Q: What does LDA (VWN) give for the cadmium mercury telluride CdHgTe2 [Pmn21] (remark: doubtful: it includes the strain energy of another functional's geometry)?
A: The ΔH_mix relative to CdTe (P42/mnm) and HgTe (P42/mnm) is 3.946 meV atom⁻¹.